Computed values

r²SCAN+D3(BJ) run on Ta2Sn3S2Se8 [P3m1] finished: near-Fermi-level density of states (DOS, window half-width ≈ 0.4 eV) = 0.300 states/eV per atom
HSE12s run on rhombohedral ZrTi2Ni9 [R-3m, rhombohedral] finished: near-Fermi-level density of states (DOS, window half-width ≈ 0.4 eV) = 0.199 states/eV per atom
HSE06 run on Co3Sn7 [Im-3m], Ga substituting for Sn (7-fold site), 1 in 28 finished: near-Fermi-level density of states (DOS, window half-width ≈ 0.4 eV) = 0.277 states/eV per atom
r²SCAN run on TiMo3Te8 [Pmm2], neutral Mo vacancy (site 2 of 3), 24-atom cell finished: near-Fermi-level density of states (DOS, window half-width ≈ 0.4 eV) = 0.664 states/eV per atom
r²SCAN+D3(BJ) run on trigonal Ti2Pt2Se5Te3 [P3m1, trigonal], Bi substituting for Te (site 2 of 3), sublattice concentration 1/9 finished: near-Fermi-level density of states (DOS, window half-width ≈ 0.4 eV) = 0.443 states/eV per atom, spin polarisation in the vicinity of the Fermi level = 12.78 %, total spin moment per cell = 0.509 μB, maximum spin magnetic moment on a single atom = 0.186 μB
r²SCAN run on LiFe3C [Pm-3m] finished: near-Fermi-level density of states (DOS, window half-width ≈ 0.4 eV) = 0.712 states/eV per atom, spin polarisation in the vicinity of the Fermi level = -59.76 %, maximum spin magnetic moment on a single atom = 2.749 μB
OFR2 run on CaRuBi2O8 [P2/m], N substituting for O (site 1 of 3), 1 in 16 finished: near-Fermi-level density of states (DOS, window half-width ≈ 0.4 eV) = 0.458 states/eV per atom
WC run on monoclinic Fe16CoPt11Ni4 [Cm, monoclinic] finished: near-Fermi-level density of states (DOS, window half-width ≈ 0.4 eV) = 0.779 states/eV per atom, spin polarisation in the vicinity of the Fermi level = -47.18 %, maximum spin magnetic moment on a single atom = 2.943 μB
HSE06 run on cubic ZrPtPdIn [F-43m, cubic], neutral Zr-on-Pt antisite, calculated in a cell of 32 atoms finished: near-Fermi-level density of states (DOS, window half-width ≈ 0.4 eV) = 0.492 states/eV per atom
r²SCAN run on Ag2GaAl6 [C2/m] finished: near-Fermi-level density of states (DOS, window half-width ≈ 0.4 eV) = 0.386 states/eV per atom
HSE06 run on tetragonal CaPd2GeSi [P4/nmm, tetragonal] finished: near-Fermi-level density of states (DOS, window half-width ≈ 0.4 eV) = 0.413 states/eV per atom
LDA run on triclinic Sc3Si5 [P1, triclinic], neutral Sc vacancy (8-fold site), calculated in a cell of 32 atoms finished: near-Fermi-level density of states (DOS, window half-width ≈ 0.4 eV) = 0.372 states/eV per atom
OFR2 run on monoclinic Sc8P3S4 [C2/m, monoclinic] finished: near-Fermi-level density of states (DOS, window half-width ≈ 0.4 eV) = 0.418 states/eV per atom
r²SCAN+SOC run on rhombohedral HfTi4Al2C3 [R-3m, rhombohedral], neutral C vacancy (next to 3 Hf and 3 Ti), calculated in a cell of 40 atoms finished: near-Fermi-level density of states (DOS, window half-width ≈ 0.4 eV) = 0.370 states/eV per atom
PBEsol run on orthorhombic HfZr2Ti5N4 [Pmm2, orthorhombic] finished: near-Fermi-level density of states (DOS, window half-width ≈ 0.4 eV) = 0.530 states/eV per atom
HSE06 run on cubic NbIrNi4 [F-43m, cubic], neutral Ir vacancy, calculated in a cell of 24 atoms finished: near-Fermi-level density of states (DOS, window half-width ≈ 0.4 eV) = 0.614 states/eV per atom
PBEsol run on monoclinic Ca6Al2O [C2/m, monoclinic], S substituting for O, sublattice concentration 1/4 finished: near-Fermi-level density of states (DOS, window half-width ≈ 0.4 eV) = 0.746 states/eV per atom
r²SCAN run on monoclinic Ca3Mg7Ag4 [C2/m, monoclinic] finished: near-Fermi-level density of states (DOS, window half-width ≈ 0.4 eV) = 0.498 states/eV per atom
PBEsol run on Y6GaSn2 [P-62m], neutral Ga-on-Sn antisite, 27-atom cell finished: near-Fermi-level density of states (DOS, window half-width ≈ 0.4 eV) = 1.371 states/eV per atom
PBEsol run on La2Pt5Zn5 [Pmmm], Fe substituting for Pt (next to 6 Zn), 1 in 10 finished: near-Fermi-level density of states (DOS, window half-width ≈ 0.4 eV) = 0.570 states/eV per atom, spin polarisation in the vicinity of the Fermi level = -17.25 %, total spin moment per cell = 2.283 μB, maximum spin magnetic moment on a single atom = 2.563 μB
PBEsol run on Sr2Au4InSi3 [P-4m2], Pt substituting for Au (site 1 of 3), 12.5% Pt finished: near-Fermi-level density of states (DOS, window half-width ≈ 0.4 eV) = 0.393 states/eV per atom
HSE06 run on hexagonal Hf2NiAsP [P63/mmc, hexagonal], Pt substituting for Ni, sublattice concentration 1/6 finished: near-Fermi-level density of states (DOS, window half-width ≈ 0.4 eV) = 0.170 states/eV per atom
PBEsol run on cubic RhCo3N [Pm-3m, cubic], neutral Co-on-Rh antisite, calculated in a cell of 40 atoms finished: near-Fermi-level density of states (DOS, window half-width ≈ 0.4 eV) = 1.207 states/eV per atom, spin polarisation in the vicinity of the Fermi level = -51.72 %, total spin moment per cell = 46.54 μB, maximum spin magnetic moment on a single atom = 2.010 μB
PBEsol run on SnCo3Ge2 [P6/mmm], neutral Ge vacancy, 36-atom cell finished: near-Fermi-level density of states (DOS, window half-width ≈ 0.4 eV) = 0.811 states/eV per atom
mBEEF run on monoclinic In3Ga3P2Sb4 [Cm, monoclinic], Pb substituting for In (site 1 of 3), sublattice concentration 1/9 finished: near-Fermi-level density of states (DOS, window half-width ≈ 0.4 eV) = 0.127 states/eV per atom
HISS run on Pt5Ag7 [Pm], neutral Pt vacancy (site 1 of 5), 36-atom cell finished: near-Fermi-level density of states (DOS, window half-width ≈ 0.4 eV) = 0.299 states/eV per atom
LDA run on Ti3ZnCN [P-3m1] finished: near-Fermi-level density of states (DOS, window half-width ≈ 0.4 eV) = 0.513 states/eV per atom
r²SCAN run on rocksalt TiN [Fm-3m, cubic], Pd substituting for Ti, Pd doping level: 12.5% finished: near-Fermi-level density of states (DOS, window half-width ≈ 0.4 eV) = 0.519 states/eV per atom
PBEsol run on tetragonal V7Sn [I4/mmm, tetragonal], Cr substituting for vanadium (8-fold site), sublattice concentration 1/28 finished: near-Fermi-level density of states (DOS, window half-width ≈ 0.4 eV) = 1.186 states/eV per atom
HSE06 run on Au4Ag2LiCd2 [Cm] finished: near-Fermi-level density of states (DOS, window half-width ≈ 0.4 eV) = 0.232 states/eV per atom, mixing enthalpy with respect to C2/m Au4Ag2Li3 and C2/m Au4Ag2Cd3 = -9.003 meV atom⁻¹
HSE06 run on tetragonal Sr4BiP2 [I-42d, tetragonal], La substituting for Sr, sublattice concentration 1/16 finished: near-Fermi-level density of states (DOS, window half-width ≈ 0.4 eV) = 0.561 states/eV per atom
r²SCAN run on orthorhombic Mo4Al3SiGe4 [Imm2, orthorhombic] finished: near-Fermi-level density of states (DOS, window half-width ≈ 0.4 eV) = 0.490 states/eV per atom, mixing enthalpy with respect to I4mm MoAlGe and I4mm MoSiGe = -11.19 meV atom⁻¹